DFT results

Q: What does HSE06 ΔSCF on r2SCAN geometries give for Ta on Hf's site next to a vacancy of O in HfZrO4 (Pc) (polar orthorhombic phase, Hf and Zr in alternate (001) planes, charge -3, on the O site with 2 Zr at 2.04 to 2.16 Å and 1 Hf at 2.13 Å, atom: Zr with 6 O at 2.20 to 2.48 Å and 1 Ta at 2.79 Å, 1.8 Å from the defect) (remark: such values missed their lab check, which had only other elements; less sure, as charge may have moved towards the hole)?
A: The Zr 3d binding energy shift with respect to the pristine bulk is -3.03 eV.

Task: estimate the r2SCAN ΔSCF on HSE06 geometries result for a Zr atom (bonded to 6 O at 2.05 to 2.26 Å and 1 Si at 2.83 Å; 4.0 Å from the defect's centre; 1.4 Å into the orthorhombic Hf0.5Zr0.5O2 from the interface) at an O vacancy with added H (charge -1; 0.3 Å into the amorphous SiO2 from the interface) in a stack of orthorhombic Hf0.5Zr0.5O2(100) on amorphous SiO2 (remark: atoms' shifts narrowly missed their lab check; one small model of the interface; the alloy is an ordered stand-in; atoms move off their sites).
Answer: Zr 3d binding energy shift with respect to the same atom without the defect -0.72 eV

Q: What does r2SCAN ΔSCF give for Hf-site Ba complexed with Hf-site Zr in monoclinic hafnium dioxide (P21/c) (charge -2, atom: Zr with 7 O at 1.93 to 2.28 Å, part of the defect) (remark: such values missed their lab check, which had only other elements)?
A: The Zr 3d BE shift referenced to the zirconium-on-hafnium defect with charge 0 is -0.64 eV, the Zr 3d initial-state CLS vs. Zr_Hf (q = 0) is -0.63 eV and the final-state contribution to the Zr 3d core-level shift relative to Zr on the Hf site in charge state 0 is -0.01 eV.

Task: estimate the HSE06 ΔSCF result for a Zr atom (bonded to 6 O at 2.06 to 2.26 Å; 2.4 Å from the defect's centre; 4.7 Å into the amorphous ZrO2 from the interface) at an O vacancy (charge +2; 5.7 Å into the amorphous ZrO2 from the interface) in a stack of bilayer of a-ZrO2 on top of a-Al2O3 (remark: atoms' shifts narrowly missed their lab check; one small model of the interface; includes a wider rearrangement of the stack).
Answer: Zr 3d binding energy shift with respect to the same atom without the defect 0.51 eV

Task: estimate the PBEsol ΔSCF on r2SCAN geometries result for La on Zr's site next to interstitial F in monoclinic ZrO2 (P21/c) (charge -2, atom: Zr with 7 O at 2.01 to 2.32 Å and 1 F at 2.25 Å, 2.3 Å from the defect) (remark: such values missed their lab check, which had only other elements).
Answer: Zr 3d binding energy shift with respect to the pristine bulk -0.35 eV

Q: What does PBEsol ΔSCF on r2SCAN geometries give for O-site F complexed with the Si vacancy in zircon (ZrSiO4) (charge -3, atom: Zr with 7 O at 1.99 to 2.42 Å and 1 F at 2.23 Å, 2.2 Å from the defect) (remark: such values missed their lab check, which had only other elements)?
A: The Zr 3d binding energy shift with respect to the pristine bulk is -1.05 eV.